Calculated properties

r2SCAN predicts that monoclinic Ca$_{3}$CuSn$_{3}$ (C2/m) has an elastic constant (C46) of 1.6 GPa.

r2SCAN gives orthorhombic La$_{2}$Cu$_{2}$Ag (Cmmm) an elastic constant (C11) of 89.3 GPa, an elastic constant (C12) of 54.6 GPa, an elastic constant (C13) of 52.2 GPa, an elastic constant (C22) of 71.7 GPa, an elastic constant (C23) of 42.4 GPa and an elastic constant (C33) of 74.6 GPa.

r2SCAN predicts that monoclinic Sc$_{3}$RhGa$_{3}$ (C2/m) has an elastic constant (C46) of -3.0 GPa.

r2SCAN gives Y2RhIrZn (Imm2) an elastic constant (C44) of 22.4 GPa, an elastic constant (C55) of 45.7 GPa and an elastic constant (C66) of 40.2 GPa.

r2SCAN gives Mg8Pd2Si (C2/m) an elastic constant (C11) of 70.8 GPa, an elastic constant (C12) of 36.0 GPa, an elastic constant (C13) of 41.0 GPa, an elastic constant (C22) of 114 GPa, an elastic constant (C23) of 47.9 GPa and an elastic constant (C33) of 94.6 GPa.

r2SCAN predicts that tetragonal BiPaO$_{4}$ (I4$_{1}$/amd) has an elastic constant (C11) of 339 GPa, an elastic constant (C12) of 126 GPa, an elastic constant (C13) of 116 GPa, an elastic constant (C33) of 372 GPa, an elastic constant (C44) of 48.2 GPa and an elastic constant (C66) of 32.7 GPa.

r2SCAN gives Y3RhB7 (Cmcm) an elastic constant (C44) of 153 GPa, an elastic constant (C55) of 144 GPa and an elastic constant (C66) of 137 GPa.

r²SCAN+rVV10 gives monoclinic Fe$_{2}$VS$_{3}$ (P2$_{1}$/m) an elastic constant (C11) of 42.6 GPa, an elastic constant (C12) of 17.8 GPa, an elastic constant (C13) of 30.7 GPa, an elastic constant (C22) of 116 GPa, an elastic constant (C23) of 25.4 GPa and an elastic constant (C33) of 90.9 GPa.